compound, space group, system, functional, result
GaB7N8, Imm2, -, r2SCAN+D3(BJ), harmonic average of the effective mass of holes over crystal directions 0.785 m₀
BaLuTe2Br, P4/mmm, -, TASK, harmonic average of the effective mass of holes over crystal directions 0.419 m₀
tetragonal Al2 In5 Sb7, I-4m2, -, DFT (r2SCAN), harmonic average of the effective mass of holes over crystal directions 0.081 m₀
orthorhombic In1 O4 Ta1, Cmcm, (001) plane strained biaxially by -1.6%, DFT (PBEsol), harmonic average of the effective mass of holes over crystal directions 1.442 m₀; strain energy Es 3.727 meV per atom; mean biaxial stress (tension positive) -2.507 GPa